| formula | system | theory | remark | ¹⁷O quadrupole coupling constant (C_Q) [MHz] |
|---|---|---|---|---|
| amorphous form of InGaZnO4 | O atom (bonded to 1 Ga and 2 Zn at 1.79 to 1.94 Å), pristine, quenched model 8 | r2SCAN with semicore states | such values missed their lab check; a learned potential made the glass; the sign means little, as η is near 1 | -3.00 |